DFT results

[DFT-HSE06] SrCdCr2O8 (strontium cadmium chromium oxide) in I-4m2: theoretical bandgap = 3.85 eV
[HISS] Pt2NiAg in R-3m, (11-20) surface, 8.2 Å film: theoretical bandgap = 0.00 eV
[LC-ωPBE] W3Se4STe in P1: theoretical bandgap = 5.31 eV
[DFT-HSE06] Ba3CaLa2Nb2O12 in Pm: theoretical bandgap = 4.72 eV
[r2SCAN+SOC] SrCuGaSi2 (strontium copper gallium silicide) in I-4m2: theoretical bandgap = 0.00 eV
[DFT-PBEsol] TaVMoC2 (tantalum vanadium molybdenum carbide) in R3m, (11-20) slab, 9.1 Å film: theoretical bandgap = 0.00 eV
[HSE06+D3(BJ)] ZrTe2 (zirconium ditelluride) in Cmc2_1: theoretical bandgap = 0.00 eV
[revM11] In4GaP3Sb2 in Imm2: theoretical bandgap = 5.06 eV
[HSE03] Ni2AuCu8 intermetallic, thin film exposing the (001) face, about 11 Å thick (on the ordered crystal's own axes), with Pt for the outermost Cu: theoretical bandgap = 0.00 eV
[DFT-HSE06] Sc4TiN4 in I4/m, (100) surface, 3.5 Å film: theoretical bandgap = 0.00 eV
[HISS] Ti6Ru5Ir intermetallic in Immm: theoretical bandgap = 0.00 eV
[DFT-HSE06] MgLa2Y intermetallic in C2/m, (100) slab, 13.1 Å film: theoretical bandgap = 0.00 eV
[DFT-HSE06] La2NiGaSi2 (lanthanum nickel gallium silicide) in Imm2, (100) slab, 6.2 Å film: theoretical bandgap = 0.00 eV
[HISS] AgCu2GaTe4 in Amm2: theoretical bandgap = 0.00 eV
[DFT-HSE06] Mg4Pd2Ag3 in P-3m1, (10-10) surface, 7.8 Å film: theoretical bandgap = 0.00 eV
[HSE03] CoNbGe2 (cobalt niobium germanide) in P4/nmm, (100) slab, 12.9 Å film: theoretical bandgap = 0.00 eV